Calculated properties

DFT-r2SCAN run on orthorhombic Sc₃As₂S in Immm, at 15 GPa finished: longest distance from Sc to its first shell of neighbours = 2.600 Å, change in volume = -11.58 %